HSE06-D3(BJ)//r²SCAN+rVV10 run on amorphous Al2O3 with 7.2 OH per nm², reaction O-H* + MoO2Cl2 → O-MoO2Cl* + HCl at a full inhibitor layer of hexanethiol (bound by HexSH + OH* → C6H13S* + H2O; 4.5 per nm²), 1.11 nm² cell (remark: not checked against measurements; one patch of a glass that a learned potential made; the slab has a lower form) finished: ΔETS (vs. separated reactants) = 0.96 eV, activation barrier relative to the adsorbed state = 1.70 eV, reaction energy from the separated reactants to the adsorbed products = 0.42 eV, overall energy change of reaction from isolated reactants to isolated products = 0.19 eV
r²SCAN+rVV10 on rev-vdW-DF2 geometries run on bare Ag(111) substrate, ordered monolayer of the thiol C12H26S (R-SH → RS* + ½ H2, R = dodecyl), 3.97 × 10¹⁴ molecules/cm², 2 per cell (remark: this kind of calculation missed its lab check; without the metal adatoms that real thiolates bind; such changes were mostly too negative) finished: Φ_coated − Φ_uncoated = -0.69 eV
r²SCAN run on amorphous form of InGaZnO4, In atom (bonded to 6 O; 3.43 Å from the defect) at interstitial H (charge -1; as H on metal; nearest metals Ga at 1.8 Å, In at 2.0 Å, Zn at 2.3 Å, Ga at 2.9 Å and In at 3.2 Å) (remark: not checked against measurements; a learned potential made the glass; usually not the lowest form at this charge; includes a lasting rearrangement of the glass; without the cell's charged background, about 0.2 eV higher per unit of positive charge; with the core hole its sign may differ) finished: initial-state ΔBE(In 1s) vs. the In mean in the defect-free film = -0.06 eV, initial-state In 1s core-level binding energy shift relative to the same atom in the defect-free structure = -0.09 eV
HSE06 on r²SCAN+rVV10 geometries run on monoclinic (P21/c) Hf0.5Zr0.5O2 with Lu on 18.8% of the cation sites and compensating vacancies on 4.69% of the O sites, stress-free, one quasi-random Hf13Zr13Lu6O61 cell (remark: not checked against measurements; the polar phase is strongly distorted; the monoclinic phase is strongly distorted) finished: shift of the highest occupied level from its position in the polar Pca2_1 phase, using anion alignment = -0.01 eV, CBM position referenced to the CBM of the polar Pca21 phase, using anion alignment = 0.36 eV
optB88-vdW//rev-vdW-DF2 run on elementary step CHCHCHCHCHCH* + * → CHCHCHCHCHC* + H* on Rh(111) (remark: the same calculation in rev-vdW-DF2 missed its lab check) finished: activation energy from the adsorbed reactant = 0.51 eV
r²SCAN run on non-crystalline In-Zn oxide of metal composition In:Zn = 1:1, O atom (bonded to 1 In and 2 Zn at 1.91 to 2.16 Å), quenched, defect-free, sample ID 4 (remark: such values missed their lab check; a learned potential made the glass) finished: ¹⁷O NMR quadrupolar coupling parameter C_Q = 3.86 MHz, quadrupolar asymmetry parameter ηQ = 0.58
r²SCAN+rVV10 run on hydroxylated (101) face of α-cristobalite (SiO2) bearing 4.9 Q³ silanols per nm², etch step (*O)3SiBr + H2O(g) → (*O)3Si(OH) + HBr(g) (H2O replacing Br), 1.63 nm² supercell finished: highest occupied energy level of the slab relative to vacuum after the reaction step and removal of any gaseous product = -8.32 eV, bottom of the slab's unoccupied states relative to vacuum at the end of the step, with any evolved gas removed = -1.60 eV, dipole moment change Δμz per cell (z pointing out of the surface, after minus before the step, any volatile product removed) = 0.03 e Å
ωB97X-D3(BJ) run on the gas-phase reaction Hf(CH3O)(MeCp)2(CH3) + SiH3OH → Hf(OSiH3)(CH3O)(MeCp)(CH3) + MeCpH, second reactant: a molecular model of a lone silanol, in its smallest model; surface modeled: silica; MeCpH: 1-methylcyclopentadiene finished: molar activation entropy from infinitely separated reactants along the singlet reaction path at 1 bar and 298 K = -179.7 J/(mol K), zero-point energy correction to the activation enthalpy from separated reactants (singlet pathway) = -9.6 kJ mol⁻¹
CCSD(T) with measured sublimation enthalpies and rev-vdW-DF2's formation energy of the solid run on reaction Ru(C6H6)(chd)(g) + AlCl3(g) + 1/2 H2(g) → RuAl(s) + 2 C6H6(g) + 3 HCl(g), chd: 1,3-cyclohexadiene finished: reaction enthalpy ΔH at T = 298 K = 1.06 eV
harmonic transition-state theory on r²SCAN+rVV10//rev-vdW-DF2 run on the reaction BO* → B* + O* on Si-terminated PtSi(011) (axes b < a < c) (remark: the same calculation in rev-vdW-DF2 missed its lab check on barriers; the surface itself rearranges) finished: log10 of the reverse rate constant in s⁻¹ at 300 °C, per site at unit coverages = 2.6
rev-vdW-DF2 run on pseudomorphic Zn on single-layer WS2 (remark: the same calculation in r2SCAN+rVV10 missed its lab check on wetting) finished: energy cost per atom of growing monolayer 3 from strain-free bulk metal = 0.15 eV
r²SCAN-D4//ωB97X-D3(BJ) run on gas-phase dissociative ionization e⁻ + BHMeCl → BMeCl⁺ + H + 2 e⁻ (remark: not checked against measurements) finished: thermodynamic threshold (T = 0 K) = 10.99 eV
r²SCAN run on the Σ5 (001) twist grain boundary in C11b WSi2 (remark: a lower structure may exist) finished: site-to-nucleus distance of the largest interstitial site = 2.16 Å
HSE06 ΔSCF on r²SCAN+rVV10 geometries run on amorphous Si3N4 slab terminated by NH2 (4.3 nm⁻²) and NH (4.3 nm⁻²), surface Si atom (bonded to 3 N, and to F of the adsorbate; 1.9 Å below the adsorbate-free surface's top heavy atom) beside reacted XeF2 (split into Xe (with no bond to the surface) and 2 × F (on Si)), adsorption density 0.86 nm⁻² (remark: its lab check passed, but had no case like this; one small patch, and a learned potential made the glass; the surface is metastable, as it has a lower form; other products may be lower) finished: BE(Si 2p3/2) relative to E_vac of the surface prior to adsorption (single-line experimental calibration) = 106.40 eV, ΔEB(Si 2p3/2) relative to the substrate line = 1.13 eV
r²SCAN with a full core hole run on non-crystalline In-Ga oxide of metal composition In:Ga = 3:1, mean spectrum of 32 random O atoms, defect-free, 1 eV broadening, energy axis calibrated against the measured ZnO peak (remark: not checked against measurements; a learned potential made the glass) finished: peak absorption cross section at the oxygen K edge (1st peak out of 2) = 0.97 Mb, O K-edge XANES peak height (absolute cross section, 2nd of 2 peaks) = 0.72 Mb
transition-state theory on rev-vdW-DF2//r²SCAN+rVV10 (no better than guessing on published processes) run on clean Ru(0001) vs. SiOCH modelled as methylated a-SiO2 with 2.8 Si-CH3/nm² and 1.4 OH/nm², initial uptake of bis(ethylcyclopentadienyl)ruthenium after the inhibitor 1-hexyne (100 Pa; a full layer wherever it stays), precursor pressure of 10 Pa (remark: this method missed its lab check on sticking probabilities; first steps on ideal surfaces, not a film's selectivity; one patch of a glass that a learned potential made; the slab may have a lower form; this approach missed its lab check on selectivity; uptake on Ru(0001) is rough; uptake on SiOCH may be too high) finished: log10[uptake rate on Ru(0001) / uptake rate on SiOCH] at 250 °C = -35.0, log10[uptake rate on Ru(0001) / uptake rate on SiOCH] at 350 °C = -30.1
TASK run on oxygen vacancy with incorporated sulfur near the interface between amorphous Al2O3 and the amorphous In3GaZn2O8 beneath it, 0.4 Å into the a-Al2O3 from interface 1 (remark: one site in one model; the passivant doesn't stay bonded at the defect; its depth differs with its charge; the same calculation in HSE06 missed its lab check) finished: Fermi level above the amorphous In3GaZn2O8 VBM at which charge states +4 and +2 have equal formation energy = 0.29 eV
r²SCAN with HSE06 band edges + a polaron self-interaction correction run on tetragonal germania, gallium atom occupying a germanium lattice site (remark: this method missed its lab check on levels) finished: ZPL energy for electron capture by the 0 charge state = 3.10 eV, reorganisation energy λ for electron capture by a centre of charge 0 = 1.03 eV, average phonon energy ⟨ħω⟩ for electron trapping at a defect of charge 0 = 64 meV, lower bound on the Huang–Rhys factor S for electron capture in charge state 0 = 16.0, classical electron capture barrier ΔEb (initial charge 0) = 1.05 eV, free-to-bound emission linewidth at 300 K (electron capture in charge state 0) = 0.66 eV
PBE0-D3(BJ) run on gaseous Y(OEt)3 finished: total dipole moment = 0.07 D, orbital energy of the HOMO = -7.09 eV, calculated E_LUMO − E_HOMO = 5.71 eV, zero-point vibrational energy (ZPVE) = 547.0 kJ mol⁻¹, standard molar entropy at 298 K = 557 J/(mol K), harmonic frequency of the strongest IR band = 1195 cm-1
r²SCAN run on amorphous In-Ga-Zn oxide (In:Ga:Zn = 3:1:2), O atom (bonded to 1 In and 2 Ga; to 1 In and 3 Ga without the defect; 2.14 Å from the defect) at an O vacancy holding two H (charge +2; as one H on metal and a hydroxyl; the missing O was bonded to 2 In and 1 Ga; nearest metals In at 2.1 Å, In at 2.4 Å, Ga at 2.4 Å, Ga at 3.2 Å and Zn at 3.5 Å) (remark: not checked against measurements; a learned potential made the glass; without the cell's charged background, about 0.2 eV higher per unit of positive charge; with the core hole its sign may differ) finished: initial-state ΔBE(O 1s) vs. the O mean in the defect-free film = -0.06 eV, initial-state O 1s core-level binding energy shift relative to the same atom in the defect-free structure = 0.27 eV
r²SCAN+rVV10 run on (10-10) surface of fluorinated wurtzite-type ZnO, 11.9 F atoms/nm², reaction Zn* + 2 F* + Hacnac(g) → Zn vacancy + ZnF(acnac)(g) + HF(g) (acnac = 4-iminopent-2-en-2-olate) at a top Zn atom (originally bonded to 4 F and 1 O), surface unit cell of 1.34 nm² (remark: this method missed its lab check on which materials etch; the surface is metastable, as it has a lower form) finished: energy of the overall reaction per atom removed = 2.15 eV
transition-state theory on optB88-vdW//r²SCAN+rVV10 run on pristine (100) surface of TiN, WF6 adsorbed on a full inhibitor layer of acetic acid (bound by AcOH → C2H3O2* + ½ H2; 5.6 per nm²), 1.78 nm² surface unit cell (remark: not checked against measurements; its electronic state is in doubt; the adsorbed precursor is ionized, so this holds only at about one per cell; with estimated vibrations) finished: Arrhenius activation energy for molecular desorption (400 °C) = 0.88 eV, decadic logarithm of the molecular desorption rate constant in s⁻¹ at 250 °C = 7.0, decadic logarithm of the molecular desorption rate constant in s⁻¹ at 400 °C = 8.9, decadic logarithm of the molecular desorption rate constant in s⁻¹ at 550 °C = 10.1
PBEsol ΔSCF on r²SCAN+rVV10 geometries run on Ir(111) surface with a 1/4 ML (2×2) oxygen overlayer in fcc hollow sites, Cl atom (in Cl2Si; bonded to Si) of reacted SiHCl3 (split into Cl2Si (on Ir and O), H (on O) and Cl (on Ir)), adsorption density 0.98 nm⁻² (remark: its lab check passed, but had no case like this; other products may be lower) finished: BE(Cl 2p3/2) relative to the Fermi edge with single-line experimental calibration = 198.94 eV
RPBE ΔSCF on r²SCAN+rVV10 geometries run on gaseous pentakis(dimethylamido)niobium (Nb(NMe2)5), N atom (bonded to 2 C and Nb; N-C 1.45 Å, N-Nb 1.99 Å), free gas-phase molecule (remark: its lab check passed, but lacked some of these elements) finished: N 1s XPS binding energy on the vacuum scale with single-line experimental calibration = 403.05 eV, N 1s CLS relative to N coordinated to 3 H in an isolated NH3 molecule = -2.47 eV
r²SCAN+rVV10 on rescaled r²SCAN geometries run on molybdenum (Im-3m), C_{i} migration (remark: the same calculation in r2SCAN missed its lab check on diffusivities) finished: migration barrier for 3D diffusion without ZPE correction = 1.35 eV, Em for 3D diffusion (incl. r2SCAN ZPE) = 1.32 eV
HSE06 run on oxygen vacancy in Ru(0001)/a-Al2O3/Ru(0001) stack, mixed Al/Ru site (2 Al, 1 Ru), 2.2 Å from the electrode's outermost plane at interface 2, 10.5×10¹³ cm⁻² (remark: one site in one model; run without spin) finished: Bader charge transfer from defect to electrode, in electrons gained by the electrode = 1.31
PBE0-D3(BJ)//ωB97X-D3(BJ) run on H-loss channel forming RuF3⁻ in DEA to gaseous RuHF3 (remark: not checked against measurements; a ground state's spin is unsure) finished: thermodynamic threshold (T = 0 K) = -0.65 eV
r²SCAN+rVV10 run on HfO2 (polar orthorhombic, Pca2_1) co-doped with Al on 6.25% and Ti on 3.12% of cation sites, with charge-compensating vacancies on 1.56% of the O sublattice, stress-free, one Hf29Al2TiO63 SQS, monodomain, 1 = long axis, 3 = polarization direction with fluorite as the nonpolar reference (remark: not checked against measurements) finished: elastic constant C11 = 323 GPa, elastic constant C22 = 400 GPa, elastic constant C33 = 407 GPa, elastic constant C23 = 134 GPa, elastic constant C13 = 99 GPa, elastic constant C12 = 132 GPa
binary-encounter-Bethe (BEB) theory on Hartree-Fock orbitals with an ωB97M-V threshold run on gaseous CHF2CHF, name: 1,2,2-trifluoroethyl radical (remark: not checked against measurements) finished: total EI cross section (70 eV) = 6.05 Å², total EI cross section (100 eV) = 6.51 Å², total EI cross section (200 eV) = 5.96 Å², total EI cross section (500 eV) = 3.92 Å², total EI cross section (1000 eV) = 2.49 Å²
HISS run on a-In-Ga-Zn-O (In:Ga:Zn = 3:1:1) containing an O_i defect, at a site where it rests at charge 0 as a peroxide ion, with O bonded to In at 2.16 Å, In at 2.19 Å, and O bonded to In at 2.16 Å, In at 2.19 Å, Zn at 2.48 Å (remark: a learned potential made the glass; not checked against measurements, and a related check on crystals missed; one site in one model) finished: transition level (0/-2) below Ec = 0.95 eV, transition level (0/-2) above Ev = 2.05 eV
ωB97M-V//ωB97X-D3(BJ) run on gas-phase reaction Sb(SH)2⁻ → Sb(SH) + SH⁻ (remark: not checked against measurements) finished: dissociation energy D_0 = 2.03 eV
a collision-limit estimate on CCSD(T)//PBE0-D3(BJ) run on gas-phase reaction NbF3 → NbF2 + F (remark: not checked against measurements; a ground state's spin is unsure) finished: log10 of the upper limit to the high-pressure-limit rate constant (s⁻¹) at 200 °C = -43.9, log10 of the upper limit to the high-pressure-limit rate constant (s⁻¹) at 300 °C = -33.4, log10 of the upper limit to the high-pressure-limit rate constant (s⁻¹) at 400 °C = -26.0